Calculated properties

Compound & Space group & System & Functional & Mean outward shift of the defect site's first shell of neighbours [Å] & Largest shift of a host atom [Å] \\
\hline
Au2Ag & Immm & neutral Au vacancy, 27-atom cell & DFT (PBEsol) & -0.042 & 0.082 \\
ordered Si0.5Ge0.5O2 & Cmmm, #65 & Si_Ge⁰ center, 24-atom cell & DFT (PBE) & -0.069 & 0.089 \\
Si5C2Ge3 & R3m & neutral C vacancy (site 2 of 2), 30-atom cell & DFT (PBEsol) & -0.212 & 1.386 \\
Cd3Zn3TeS2Se3 & P31m, #157 & v_Cd⁰ center, 36-atom cell & DFT (PBE) & -0.202 & 0.408 \\
MgHgZn3S5 & Cm & neutral Mg-on-Zn antisite (site 2 of 3), 30-atom cell & DFT (PBEsol) & 0.089 & 0.096 \\
ordered Hf0.5Zr0.25Ti0.25O2 & P-42m, #111 & Ti_Hf⁰ center, 24-atom cell & DFT (PBE) & -0.008 & 0.186 \\
InAlO3 & R3c & neutral In-on-Al antisite, 40-atom cell & DFT (PBE) & 0.163 & 0.197 \\
TaS2 & R-3m, #166 & v_S⁰ center (site 1 of 2), 24-atom cell & PBE+D3(BJ) & -0.048 & 0.084 \\
CaYPS & Pmmm, #47 & v_Y⁰ center, under -1.6% of biaxial strain in the (100) plane (on the ordered crystal's own axes), 32-atom cell & DFT (PBEsol) & 0.075 & 0.097 \\
ordered In0.25Ga0.75Se0.5S0.5 & P3m1, #156 & v_In⁰ center, 32-atom cell & PBE+D3(BJ) & -0.377 & 1.640 \\
wurtzite BP & P63mc, #186 & B_P⁰ center, 36-atom cell & DFT (PBE) & -0.132 & 0.145 \\
Al2NP & R-3m & neutral Al vacancy, 28-atom cell & DFT (r2SCAN) & -0.011 & 0.617 \\
VO2 & Pnma & neutral O vacancy (2-fold site), 24-atom cell & DFT (PBEsol) & 0.204 & 0.293 \\
ZrP & Fm-3m & neutral Zr vacancy, 32-atom cell & DFT (r2SCAN) & -0.051 & 0.051 \\
ordered Mg0.5Cd0.5Se0.75Te0.25 & P3m1, #156 & v_Se⁰ center (next to 4 Mg), 32-atom cell & DFT (PBE) & -0.174 & 0.538 \\
ordered Si3Sn1.5Ge0.5C & P3, #143 & Si_C⁰ center (site 1 of 2), 36-atom cell & DFT (PBEsol) & 0.337 & 0.345 \\